DFT results

With DFT-PBEsol, we obtain for neutral V_Ge in BaIn₂SiGe in I4mm (25-atom supercell) an average nearest-neighbor outward relaxation at the defect site of -0.124 Å and a maximum host-atom displacement of 0.184 Å.

With DFT (LDA), we obtain for the MnSiSb₂ (112̄0) surface in P3m1 (film 6.0 angstroms in thickness) an electronic DOS in a window of about ±0.2 eV centered on the Fermi energy of 0.447 states/eV per atom, a spin polarization around the Fermi energy of 40.71 % and a maximum local spin moment of 4.217 μB.

With DFT-PBEsol, we obtain for Cs6Y2ScAs3Se3 in P-62m a formation energy of -0.65 eV per atom.

With DFT-PBE, we obtain for the ZrGeO₄ (010) surface in Cmmm (film 10.0 angstroms in thickness) (remark: doubtful: it includes the strain energy of another functional's geometry) a surface energy γ of 1.11 J/m².